| crystal | case | functional | remark | upper bound of the ALD temperature window, 50–400 °C scan [°C] |
|---|---|---|---|---|
| thermal ALD of Ir on Ir(100) from IrCp(CO)2, then O3 | doses: 10 Pa for 2 s then 100 Pa for 10 s, with 5 s purges | a mean-field microkinetic model on optB88-vdW//rev-vdW-DF2 (worse than guessing on published processes) | this model missed its lab check; the precursor already loosens a ligand as it lands; the model has no sink for the precursor's carbon, so any that stays limits growth; no sign that the precursor is stable; near this end, the outcome rests on a by-product's vapour pressure, which is very unsure | 400 |
| thermal atomic layer deposition of nickel on Ni(111) from Ni(Me-amd)2, O2 and H2 dosed in that order | doses: 10 Pa for 2 s then 100 Pa for 10 s then 100 Pa for 10 s, with 5 s purges, Me-amd: N,N'-dimethylacetamidinate | a mean-field microkinetic model on r2SCAN+rVV10//rev-vdW-DF2 (worse than guessing on published processes) | this model missed its lab check; the model has no sink for the precursor's carbon, so any that stays limits growth; no sign that the precursor is stable; the window has gaps | 400 |
| thermal ALD growth of ruthenium on the Ru(10-11) surface by sequential exposure to Ru(C6H6)(1,3-cyclohexadiene) and N2H4 | doses: 10 Pa for 2 s then 100 Pa for 10 s, with 5 s purges, chd: 1,3-cyclohexadiene | a mean-field microkinetic model on rev-vdW-DF2 (worse than guessing on published processes) | this model missed its lab check; the model has no sink for the precursor's carbon, so any that stays limits growth; no sign that the precursor is stable; rests on which adsorbates are assumed to crowd each other; the precursor may go on decomposing, so the real window may end far lower; the film may be impure | 400 |
| plasma-free ALD of NiSi on Ni/Si-terminated NiSi(111) using Ni(EtCp)₂ followed by SiH4 and then H2 | doses: 10 Pa for 2 s then 100 Pa for 10 s then 100 Pa for 10 s, with 5 s purges | a mean-field microkinetic model on rev-vdW-DF2 (worse than guessing on published processes) | this model missed its lab check; growth from the precursor alone may be false; the model has no sink for the precursor's carbon, so any that stays limits growth; no sign that the precursor is stable | 100 |